When monoclinic OsNd<sub>2</sub>NaO<sub>6</sub> [P2<sub>1</sub>/c, #14] is calculated with r²SCAN, the Os spin moment magnitude (with SOC, without 4f moments) is 1.34 Bohr magnetons and the net spin magnetic moment with spin-orbit coupling, excluding 4f moments is 0.07 μB per formula unit.

We ran r²SCAN on monoclinic Re<sub>2</sub>Ho<sub>5</sub>O<sub>12</sub> [C2/m, #12] and found that its Re spin moment magnitude (with SOC, without 4f moments) is 0.23 Bohr magnetons and its net spin magnetic moment with spin-orbit coupling, excluding 4f moments is 0.96 μB per formula unit.